When an In atom (bonded to 6 O; 3.81 Å from the defect) at an O vacancy holding two H (charge 0; as two H on metals; the missing O was bonded to 1 In, 1 Ga and 2 Zn; nearest metals Ga at 1.9 Å, Zn at 2.2 Å, In at 2.4 Å, Zn at 2.5 Å and Ga at 3.5 Å) in amorphous InGaZnO4 (cooled at 3 K/ps) is calculated with r2SCAN (remark: not checked against measurements; a learned potential made the glass; with the core hole its sign may differ), the initial-state In 1s core-level binding energy shift relative to the In average in the defect-free film is -0.18 eV and the In 1s BE shift (initial state only, same atom, defective minus pristine) is -0.43 eV.